Calculations on Al<sub>5</sub>Cu<sub>4</sub>Sr<sub>2</sub> (Fmmm, orthorhombic) with r2SCAN yield a real part of the dielectric function at 633 nm of -6.5 and an absorptive part ε<sub>2</sub> of the complex permittivity for 633 nm light of 20.
With r2SCAN, we obtain for SrPd2Zn9 (I41/amd) a plasma frequency ω<sub>p</sub> of 3.79 eV, an rms band velocity at the Fermi level of 4.11 ×10⁵ m/s, an electrical resistivity times electron MFP of 15.9 ×10⁻¹⁶ Ω m², a smallest intraband plasma frequency of 3.69 eV, a ħω_p (max) of 3.84 eV and a ρ × λ (best axis) of 15.5 ×10⁻¹⁶ Ω m².
With r2SCAN+U+rVV10, we obtain for SnTiCsCl<sub>6</sub> (C2, monoclinic) a NN Ti–Cl separation of 2.39 Å, a NN Sn–Cl separation of 2.65 Å and a NN Cs–Cl separation of 3.38 Å.
Calculations on Fe<sub>4</sub>MnZr<sub>5</sub> (P4/mmm, tetragonal) with r2SCAN yield a logarithmic derivative of the magnetic moment with respect to volume of 1.92 and a bulk modulus (K) of 108 GPa.